First-principles data

Formula	Symmetry	System	Method	Result
ordered Ta0.75Nb0.25N	Imm2	-	PET-OMat-S (machine-learned potential)	lowest zone-centre optic mode frequency (negative when imaginary) 142.4 1/cm
PbSeSnTe	P63mc	-	r2SCAN+rVV10	electron band mass 0.31 m0
intermetallic Fe7Ni2	P-3m1	-	SevenNet-l3i5 (machine-learned potential)	GH 52.55 GPa; Hill-averaged Young's modulus 132.6 GPa; elastic stiffness constant C11 198.1 GPa; elastic stiffness constant C12 58.62 GPa; elastic stiffness constant C13 28.73 GPa; elastic stiffness constant C33 207.3 GPa
AlO8RbSe2	P-3m1	pressure: 8 GPa	B1WC	theoretical smallest direct gap 5.123 eV
intermetallic Rh3Pt4	Immm	-	PET-MAD-S 1.6 (machine-learned potential)	volume 14.7 Å^3/atom
RbAuC2 (rubidium gold carbide)	P4/mmm	-	r2SCAN	formation energy 0.06 eV atom⁻¹
ZnHgV2O7	C2	C2 order with 33% unlike pairs	PBEsol	hole conductivity effective mass (directional harmonic mean) 2.195 m0; optical transition energy (median) 5.233 eV; relative energy vs. the C2 ordering with 100% heteroatomic pairs 25.45 meV/atom
Sc2InO (scandium indium oxide)	R-3m	-	r2SCAN	elastic stiffness constant C13 60.26 GPa; elastic stiffness constant C33 208.0 GPa; elastic stiffness constant C44 72.81 GPa; Poisson's ratio (Voigt–Reuss–Hill average) 0.227; longitudinal wave velocity of the polycrystalline aggregate 6.095 km s⁻¹; transverse wave speed cT in a polycrystalline solid 3.622 km s⁻¹